DFT results

| formula | system | method | DOS within ~0.2 eV of EF [states/eV per atom] |
|---|---|---|---|
| YbRu2Si2 | (100) film, about 8 Å thick, with Au for the outermost Ru | DFT (r2SCAN) | 0.481 |